Calculated properties

[r2SCAN+D3(BJ)] S2Se2SnTa (space group #164), Br_S center, site fraction 1/8: unit cell dimension a = 3.601 Å, unit cell dimension c = 12.33 Å, avg. dopant–NN distance (3 neighbors) = 2.829 Å, volume change per atom = 2.824 %